{"compound": "cubic Pt3 V1", "space_group": "#221", "system": "lutetium at the vanadium position, 1 of 8 replaced", "method": "DFT (PBEsol)", "remark": "doubtful", "net magnetic moment of the simulation cell (spin only) [Bohr magnetons]": 8.115}
{"compound": "monoclinic Ba1 Hf1 O6 Sr1 Zr1", "space_group": "#4", "system": "scandium at the barium position, 1 of 4 replaced", "method": "LC-ωPBE", "net magnetic moment of the simulation cell (spin only) [Bohr magnetons]": 1, "maximum local spin moment [Bohr magnetons]": 0.703}